Computed values

MgNaSb (P4/nmm), (0 0 1) surface, 7.6 Å slab by DFT-r2SCAN → computed minimum vertical band gap 1.798 eV
InNSr (P4/nmm), (1 0 0) surface, 5.8 Å slab by DFT-HSE06 → computed minimum vertical band gap 0.843 eV